{"formula": "B1 CdO (100)/hexagonal WSe2 (0001) interface", "xc": "r2SCAN+rVV10 with HSE06 band edges", "valence-band offset (CdO minus WSe2) [eV]": -0.459, "conduction-band offset (CdO minus WSe2) [eV]": -0.996}
{"formula": "Re (0001) bonded to CaSnO3 (001)", "xc": "r2SCAN+rVV10", "interfacial distance [Å]": 1.18}
{"formula": "MoSi2-type OsAl2 (001)/cubic SrSe (100) interface", "xc": "r2SCAN+rVV10 with HSE06 band edges", "valence-band offset (OsAl2 minus SrSe) [eV]": 2.30, "conduction-band offset (OsAl2 minus SrSe) [eV]": 0.393}
{"formula": "cubic NaBr (100)/tetragonal ZnSnAs2 (100) interface", "xc": "r2SCAN+rVV10 with HSE06 band edges", "valence-band offset (NaBr minus ZnSnAs2) [eV]": -3.03, "conduction-band offset (NaBr minus ZnSnAs2) [eV]": 1.66}
{"formula": "V3Cr", "sg": "R-3m", "xc": "r2SCAN", "maximum magnetic moment on an individual atom [Bohr magnetons]": 1.71, "magnetization [T]": 0.00, "absolute value of the spin polarization at E_F [%]": 0.00}
{"formula": "F-43m GaAs(110) on Pbam Bi2Al4O9(100), fit 2", "xc": "r2SCAN+rVV10", "work per unit area to separate the interface into two free surfaces [J/m²]": 0.599, "shortest distance across the interface [Å]": 1.83, "dipole potential step across the interface [eV]": 1.79}
{"formula": "Fm-3m VN(100) on Fm-3m LiF(100)", "xc": "r2SCAN+rVV10", "shortest distance across the interface [Å]": 2.10, "dipole potential step across the interface [eV]": 1.70}
{"formula": "Ca3Ta4O12", "sg": "R32", "xc": "r2SCAN", "net magnetization [μB/atom]": 0.0}
{"formula": "monoclinic BiVO4 (110)/M-GdNbO4 (110) interface, lattice match 2", "xc": "r2SCAN+rVV10", "work per unit area to separate the interface into two free surfaces [J/m²]": 2.15, "shortest distance across the interface [Å]": 2.33, "dipole potential step across the interface [eV]": 1.28}
{"formula": "B1 LuN (100)/cubic InP (110) interface", "xc": "r2SCAN+rVV10", "work per unit area to separate the interface into two free surfaces [J/m²]": 0.666, "shortest distance across the interface [Å]": 2.37, "dipole potential step across the interface [eV]": -1.34}
{"formula": "coesite (SiO2)", "xc": "HSE06", "theoretical E_gap [eV]": 7.7, "lab value": "SiO2 (phase not stated): band gap = 8.8 eV"}
{"formula": "Mg1 N1 Zr3(100) surface", "sg": "Pm-3m", "xc": "r2SCAN", "specific surface energy [J/m²]": 1.6}